{"compound": "Fe1 Pt2", "space_group": "I41/amd", "method": "r2SCAN", "magnetic moment per atom [μ_B/atom]": 1.3}
{"compound": "BaCd2", "space_group": "Imma", "method": "r2SCAN+rVV10", "calculated band gap Eg [eV]": 0.0}